Simulation summary

Formula & Case & Theory & Remark & Shift in the top-interface electron SBH from the unmodified interface's [eV] \\
\hline
wurtzite Al0.67Sc0.33N(0001) film sandwiched between two Mo(110) electrodes under short-circuit boundary conditions & 8 cation planes thick, ordered alloy with zigzag chains of the rarer cation, bcc Mo strained to fit the film, abrupt single-domain model, with Nb in place of the metal of the electrode's first plane at its top interface, polarized away from the top interface & r²SCAN+rVV10 & not checked against measurements & -0.38 \\
hexagonal wurtzite Al0.67Sc0.33N(0001) slab between the Ti-terminated (111) surfaces of two TiN electrodes shorted together & 8 cation planes thick, ordered alloy with zigzag chains of the rarer cation, rock-salt TiN strained to fit the film, abrupt single-domain model, with Nb in place of the metal of the electrode's first plane at its top interface, polarized toward the top interface & r²SCAN+rVV10 & not checked against measurements; the electrode is strained by up to 5.6% & -0.15 \\
shorted metal-ferroelectric-metal structure of Pca2_1 Hf0.5Zr0.5O2(001) with W(110) as top and bottom electrodes & 8 cation planes thick, ordered alloy, bcc W strained to fit the film, abrupt single-domain model, polarization counted from cubic fluorite, with Nb in place of the metal of the electrode's first plane at its top interface, polarized away from the top interface & RPBE on r²SCAN+rVV10 geometries & not checked against measurements & -0.36 \\
wurtzite Al0.67Sc0.33N(0001) film sandwiched between two Pt(111) electrodes under short-circuit boundary conditions & 8 cation planes thick, ordered alloy with zigzag chains of the rarer cation, fcc Pt strained to fit the film, abrupt single-domain model, with Ti in place of the metal of the electrode's first plane at its top interface, polarized toward the top interface & r²SCAN+rVV10 & not checked against measurements; an electrode reconstructed & -1.37 \\
(001)-oriented polar orthorhombic Hf0.5Zr0.5O2 (space group Pca2_1) between short-circuited titanium-terminated TiN(111) electrodes & 8 cation planes thick, ordered alloy, rock-salt TiN strained to fit the film, abrupt single-domain model, polarization counted from cubic fluorite, with Pt in place of the metal of the electrode's first plane at its top interface, polarized toward the top interface & r²SCAN+rVV10 & not checked against measurements; an electrode reconstructed; the reference film became distorted at an interface & 2.45 \\